First-principles data

At the r2SCAN level, La$_{2}$Pt$_{6}$Al (P$\bar{3}$m1, no. 164) shows a magnetic moment per atom of 0.0 Bohr magnetons per atom.